Simulation summary

compound & space group & case & functional & spin-up minus spin-down electron count in the atom's Voronoi cell [electrons] & PAW-sphere s spin population of the atom [electrons] & atomic p spin population ρ$_{p}$ (PAW sphere) [electrons] & atomic d spin population ρ$_{d}$ (PAW sphere) [electrons] \\
\hline
diamond cubic Si & Fd$\bar{3}$m & Tc$_{\mathrm{Si}}$, charge 0, spin 1/2, about D2d symmetry, nucleus: Tc with 4 Si at 2.37 Å, part of the defect and with the most spin & HSE & 0.979 & 0.007 & -0.004 & 0.806 \\